Ca2ScSbO6 (space group P21/c); r2SCAN+rVV10; V/N: 12 Å³/atom
Na₆Hf₂O₇ (space group C2/c); HSE06; theoretical band gap: 4.9 eV
Ag₂HfSe₂S (space group Cmc2₁); HSE06; theoretical band gap: 1.8 eV
SmPt₃B (space group P4mm); r2SCAN (remark: 4f levels left out); theoretical band gap: 0.0 eV
CaYPd8B2 (space group P6/mmm), (0001) surface; RPA, on RPBE's structures; RPA adsorption energy of H: -0.44 eV
Na₃BiO₄ (space group P2/c), (101̄) slab; r2SCAN+rVV10; electron affinity Eea calculated with a semilocal XC functional: 3.93 eV; ionization energy (IE) calculated with a semilocal XC functional: 5.60 eV
Cu16In7VO32 (space group C2); r2SCAN; bulk modulus: 163 GPa
Y₃AgN (space group Imma); TASK; theoretical band gap: 0.0 eV
HgNi₂Se₃ (space group P3̄m1); r2SCAN+rVV10; V/N: 19 Å³/atom
C54 TiSi₂, Feᵢ; r2SCAN; binding energy Eb of one inserted Fe atom: -1.60 eV; ΔV on adding one Fe atom: 16.6 Å^3; Fe-induced change in net cell magnetic moment (one atom added): 0.00 μ_B
Y₃Co₈Sn₄ (space group P6₃mc), (112̄0) slab, slab: large; RPBE; ΔE_O (RPBE): -2.201 eV
CsAsTeO6 (space group Imma), (011) surface; r2SCAN; E_surf: 0.7 J m-2
Cu₃CdNi₄V₁₆O₄₈ (space group C2); HSE06; V/N: 13 Å³/atom
Mg₃Pd₄Si (space group P4/mmm); r2SCAN+rVV10; V/N: 15 Å³/atom
Na(O₂)₂ (space group P2/m), (210) slab; r2SCAN (remark: perhaps lowered by a distortion); E_surf: 0.3 J m-2
Sr₄GeAs₄ (space group P4̄3n); HSE06; theoretical band gap: 1.4 eV
Mn₃Fe₃Ge₂ (space group P6̄m2), (101̄0) slab; RPBE; ΔE_N (RPBE): -0.90 eV
Ti₂FeRu₂Rh₃B₂ (space group Pbam), (010) slab; r2SCAN; E_surf: 2.6 J m-2
ZrTi₂O₆ (space group P3̄1m), (101̄1) slab; r2SCAN; ionization potential: 7.6 eV
CoAlSi (space group P21/m), (011) surface, no spin; r2SCAN; electron work function: 4.4 eV
Sc₂SeS₂ (space group Immm); the study of doping limits (r2SCAN+rVV10, against HSE06's band edges); upper limit of the Fermi level under n-type doping, measured down from the CBM: -0.45 eV; p-type dopability limit above the valence band edge: 0.55 eV
Ta₄₄CrB₉₀ (space group C2/m); r2SCAN; calculated density: 12.15 g/cm3; formation energy ΔEcp relative to the most competing phases: 63 meV/atom; cohesive energy Ec: 7.42 eV/atom; Fermi-level density of states: 0.30 per eV per atom
Hf₃Zr₂Al₂Si₂ (space group P2₁/c); r2SCAN; ΔEf: -0.6 eV/atom
Ge₂As₂Te₅ (space group P3̄m1); HSE06+D3; V/N: 25 Å³/atom